TlAuI6 (110) surface (space group #12), 12.9 Å thick
functional: PBEsol
surface energy σ: 0.06 J/m^2